Computed values

compound	system	theory	remark	result
amorphous InGaZnO4 of low density (4.75 g/cm³)	O atom (bonded to 1 In, 1 Ga and 1 Zn at 1.83 to 2.10 Å), defect-free, quenched sample 4	DFT (r2SCAN)	such values missed their lab check; a learned potential made the glass	C_Q(¹⁷O) 5.56 MHz; asymmetry ηQ of the quadrupole coupling tensor 0.13
a-SiO2 with an OH site density of 4.1 sites/nm²	(cyclopentadienyl)tris(dimethylamido)hafnium adsorbed on a full inhibitor layer of bis(dimethylamino)dimethylsilane (bound by SiMe2(NMe2)2 + H* → SiC4H12N* + C2H7N; 2.1 per nm²), lateral cell area: 1.45 nm²	transition-state theory on rev-vdW-DF2//r²SCAN+rVV10	not checked against measurements; one patch of a glass that a learned potential made; the slab has a lower form; with estimated vibrations	log10 of the molecular desorption rate constant in s⁻¹ at 150 °C 11.7